First-principles data

We ran one-shot HSE06 on r2SCAN+rVV10 orbitals and geometries on a T-phase (P42/nmc) HfO2 (110) film with 6 layers of metal ions and vacuum on both sides (indexed on a 3.6 × 3.6 × 5.2 Å cell, with 2 NH3 taken up on each face per 26 Å² cell) (remark: not checked against measurements; it may have no barrier to the lower form; the bare film was held to its symmetry; sensitive to the arrangement of H; only metastable) and found that its change in ionisation energy from the bare film (from the bulk band edge, mean of both faces) is -2.77 eV.